Calculated properties

Crystal & Space group & Case & Theory & Remark & Result \\
\hline
HfZrGa2 & I41md & (110) surface, 8.1 Å film & hybrid DFT (HSE06) & - & near-Fermi-level density of states (DOS, window half-width ≈ 0.2 eV) 0.570 states/eV per atom \\
TiPd & - & film, in (010) orientation,, around 11 Å in thickness, indices relative to the ordered structure's axes & HISS & - & near-Fermi-level density of states (DOS, window half-width ≈ 0.2 eV) 0.665 states/eV per atom \\
Ag$_2$AlTe$_3$ (010) surface & Cc & t$_{film}$ = 19.9 Å & hybrid DFT (HSE06) & - & near-Fermi-level density of states (DOS, window half-width ≈ 0.2 eV) 0.514 states/eV per atom \\
Hf2S3 & C2/m & (010) surface, 5.3 Å film & HSE03 & - & near-Fermi-level density of states (DOS, window half-width ≈ 0.2 eV) 0.298 states/eV per atom \\
SrPd$_4$Bi$_2$ & - & film, in (001) orientation,, film thickness ~11 Å, plane indexed on the ordered lattice, As replacing the outermost Bi atoms & hybrid DFT (HSE06) & - & near-Fermi-level density of states (DOS, window half-width ≈ 0.2 eV) 0.413 states/eV per atom \\
In3GaPSb3 & R3m & - & DFT (PBEsol) & - & near-Fermi-level density of states (DOS, window half-width ≈ 0.2 eV) 0.046 states/eV per atom \\
BaZn$_2$InSn (100) surface & P4/nmm & t$_{film}$ = 7.0 Å & DFT (PBEsol) & - & near-Fermi-level density of states (DOS, window half-width ≈ 0.2 eV) 0.508 states/eV per atom \\
Mo$_3$VSe$_7$Te & Cm & freestanding sheet, number of layers: 1 & DFT (LDA) & - & near-Fermi-level density of states (DOS, window half-width ≈ 0.2 eV) 0.530 states/eV per atom \\
ScNbB$_3$ (001) surface & Cmcm & t$_{film}$ = 7.8 Å & hybrid DFT (HSE06) & - & near-Fermi-level density of states (DOS, window half-width ≈ 0.2 eV) 0.331 states/eV per atom \\
RbDyO$_2$ & R-3m & - & SOGGA & - & near-Fermi-level density of states (DOS, window half-width ≈ 0.2 eV) 1.270 states/eV per atom; average electron speed at the Fermi level 0.464 10⁵ m/s; spin polarization around the Fermi energy -100 %; maximum spin magnetic moment on a single atom 4.812 μ_B \\
V$_2$Pt$_3$ & I4/mmm & - & DFT (r2SCAN) & - & near-Fermi-level density of states (DOS, window half-width ≈ 0.2 eV) 0.677 states/eV per atom \\
BaGa$_2$Al$_4$ & - & film, in (110) orientation,, film thickness ~9 Å, plane indexed on the ordered lattice, Si replacing the outermost Ga atoms & optB88-vdW & doubtful & near-Fermi-level density of states (DOS, window half-width ≈ 0.2 eV) 0.263 states/eV per atom \\
ZrPtIn (110) surface & F-43m & t$_{film}$ = 4.5 Å & SG4 & - & near-Fermi-level density of states (DOS, window half-width ≈ 0.2 eV) 1.224 states/eV per atom \\
Pd2Bi & P-62m & - & BEEF-vdW & - & near-Fermi-level density of states (DOS, window half-width ≈ 0.2 eV) 0.566 states/eV per atom \\
Ni$_4$InSn$_6$ (100) surface & I-42m & t$_{film}$ = 10.1 Å & DFT (PBEsol) & - & near-Fermi-level density of states (DOS, window half-width ≈ 0.2 eV) 0.588 states/eV per atom \\
Ti$_3$Ga (100) surface & Pmmn & t$_{film}$ = 4.6 Å & HISS & - & near-Fermi-level density of states (DOS, window half-width ≈ 0.2 eV) 1.123 states/eV per atom \\
MoCo$_8$ (001) surface & I4/mmm & t$_{film}$ = 5.2 Å & DFT (r2SCAN) & doubtful & near-Fermi-level density of states (DOS, window half-width ≈ 0.2 eV) 0.811 states/eV per atom; spin polarization around the Fermi energy -14.78 %; maximum spin magnetic moment on a single atom 1.930 μ_B \\
HfFeRhAl & F-43m & (110) surface, 4.3 Å film & DFT (PBEsol) & - & near-Fermi-level density of states (DOS, window half-width ≈ 0.2 eV) 0.981 states/eV per atom; spin polarization around the Fermi energy -53.28 %; maximum spin magnetic moment on a single atom 1.326 μ_B \\
CrB-type tungsten monoboride (100) surface & - & t$_{film}$ = 6.3 Å & DFT (r2SCAN) & - & near-Fermi-level density of states (DOS, window half-width ≈ 0.2 eV) 0.402 states/eV per atom \\
Zr$_2$Co$_2$Sn & Cmmm & - & DFT (PBEsol) & - & near-Fermi-level density of states (DOS, window half-width ≈ 0.2 eV) 0.909 states/eV per atom \\
ScAgGa & - & (100) film, about 9 Å thick ({11-20} on the underlying hexagonal axes), with Au for the outermost Ag & hybrid DFT (HSE06) & - & near-Fermi-level density of states (DOS, window half-width ≈ 0.2 eV) 0.454 states/eV per atom \\
LaNiCuSi2 & I-4m2 & - & r²SCAN+SOC & - & near-Fermi-level density of states (DOS, window half-width ≈ 0.2 eV) 0.426 states/eV per atom \\
NiSn & P6$_3$/mmc & - & r²SCAN+rVV10 & - & near-Fermi-level density of states (DOS, window half-width ≈ 0.2 eV) 0.487 states/eV per atom; average electron speed at the Fermi level 7.380 10⁵ m/s \\
Sr$_2$IrZn (11-20) surface & R3m & t$_{film}$ = 15.1 Å & vdW-DF & - & near-Fermi-level density of states (DOS, window half-width ≈ 0.2 eV) 0.679 states/eV per atom \\
Mg$_2$Pd$_3$Sn (10-10) surface & P-3m1 & t$_{film}$ = 7.8 Å & hybrid DFT (HSE06) & - & near-Fermi-level density of states (DOS, window half-width ≈ 0.2 eV) 0.330 states/eV per atom \\
TiFe$_2$Co$_5$ & I4/mmm & - & optPBE-vdW & doubtful & near-Fermi-level density of states (DOS, window half-width ≈ 0.2 eV) 1.108 states/eV per atom; spin polarization around the Fermi energy -74.18 %; maximum spin magnetic moment on a single atom 2.669 μ_B \\
Ta$_4$CN$_3$ (11-20) surface & P-6m2 & t$_{film}$ = 7.4 Å & hybrid DFT (HSE06) & - & near-Fermi-level density of states (DOS, window half-width ≈ 0.2 eV) 0.340 states/eV per atom \\
Ti5NbIr6 & Immm & (010) surface, 10.5 Å film & hybrid DFT (HSE06) & - & near-Fermi-level density of states (DOS, window half-width ≈ 0.2 eV) 0.397 states/eV per atom \\
YTi2Co3 & P4/mmm & (110) surface, 10.5 Å film & DFT (PBEsol) & - & near-Fermi-level density of states (DOS, window half-width ≈ 0.2 eV) 0.915 states/eV per atom \\
LaYInGa & - & film, in (110) orientation,, t ≈ 8 Å, outermost In atoms replaced with Pb & rev-vdW-DF2 & - & near-Fermi-level density of states (DOS, window half-width ≈ 0.2 eV) 0.891 states/eV per atom \\
CaAuIn (100) surface & Pnma & t$_{film}$ = 10.9 Å & v2-sregTM & - & near-Fermi-level density of states (DOS, window half-width ≈ 0.2 eV) 0.515 states/eV per atom \\
MgInAl & P4/nmm & - & DFT (PBEsol) & - & near-Fermi-level density of states (DOS, window half-width ≈ 0.2 eV) 0.478 states/eV per atom \\